Computed values

Formula	Symmetry	Method	V/N [Å³/atom]
V2 W1	Fd-3m	HSE06	14
Ba2 Cu1 Mg1	R3m	SG4	40